{"compound": "a Si dangling bond (backed by three C) near the interface of SiO2 on 4H-SiC(1-100)", "system": "0.3 Å into the 4H-SiC from interface 1", "method": "HSE06", "remark": "one site in one model; this method failed its lab check", "vertical (0 → -1) level relative to the valence band maximum of 4H-SiC [eV]": 3.52, "E_rel (q: 0 → -1, after the vertical transition) [eV]": 0.56, "vertical (-1 → 0) level relative to the valence band maximum of 4H-SiC [eV]": 2.15, "E_rel (q: -1 → 0, after the vertical transition) [eV]": 0.80, "mass-weighted structural difference between the equilibrium geometries in charge states 0 and -1 [amu^½ Å]": 1.7}